## As1 Cu1 O2 (space group P-1), 2D sheet, 3 layers thick
HSE06+D3(BJ) results
EA: 2.68 eV

## Pt3PdSe8, sheet
HSEsol results
EA: 4.64 eV

## Hf1 La2 Mg1 O6, (11-20)-cut slab, approximately 11 Å thick
DFT-HSE06 results
EA: 1.54 eV

## (100) Ag1 F1 Pb1 Se1 surface (space group P4/nmm), film thickness 12.3 Å
DFT-HSE06 results
EA: 3.13 eV

## HfSTe, sheet
DFT-r2SCAN results
EA: 4.82 eV

## Ge2 I6 Sr1, neutral point defect Ge_{I} (next to 1 Ge and 2 Sr) in a sheet, 27 atoms per supercell
GAM results
EA: 4.47 eV

## alpha-PbO2 (space group Pbcn), (010) surface, 5.9 Å film
DFT-HSE06 results
EA: 6.98 eV

## (100) Cl1 K1 Mo1 O5 P1 surface (space group P4/nmm), film thickness 9.7 Å
r²SCAN+rVV10 results
EA: 4.51 eV

## O5 Se1 U1 (space group P2_1/m), 2D sheet, thickness 1 layer
r²SCAN+D3(BJ)-ATM results
EA: 5.05 eV

## (100) ordered Hg0.5Zn0.5Se surface (space group Pna2_1), film thickness 3.6 Å
DFT-HSE06 results
EA: 3.78 eV

## Mo2S3Te, V substituting for Mo (next to 4 S and 2 Te) in a sheet, 1 in 12
HISS results
remark: doubtful
EA: 5.73 eV

## (001) As1 Na1 S2 surface (space group C2/c), film thickness 5.5 Å
vdW-DF2 results
EA: 4.22 eV